Simulation summary

With DFT-r2SCAN, we obtain for hexagonal La2PdCuGe2 in P-6m2 a heat of formation of -0.88 eV/atom.